Simulation summary

[r2SCAN] triclinic Cs3Li3Fe3AsS5 (space group P-1), dopants on nearby sites: d_min(As–As) = 3.733 Å
[r2SCAN] Hf2Zr6AsP7 (space group P4/mmm), far pair: d_min(As–As) = 5.297 Å
[r2SCAN] triclinic Mg2Cd2Zn4AsTe7 (space group P1), dopants on nearby sites: d_min(As–As) = 4.074 Å
[r2SCAN] monoclinic Pb6Sn2Se2AsTe5 (space group Cm), dopants on nearby sites: d_min(As–As) = 4.429 Å
[r2SCAN] monoclinic Sr3V2AsO7 (space group Cm), dopants far apart: d_min(As–As) = 6.239 Å
[r2SCAN] B24C5As (space group P1), close pair: d_min(As–As) = 3.046 Å
[r2SCAN] orthorhombic Be25As2Te27 (space group Imm2), dopants on nearby sites: d_min(As–As) = 2.635 Å
[r²SCAN+D3(BJ)] monoclinic Bi3Sb3O3AsS5 (space group Cm), dopants far apart: d_min(As–As) = 6.867 Å
[PBEsol] Sn2Ge2AsO7 (space group Cm), middle pair: d_min(As–As) = 2.236 Å
[HSE06] monoclinic Mg8O2AsS5 (space group Cc), pair in the middle configuration: d_min(As–As) = 5.349 Å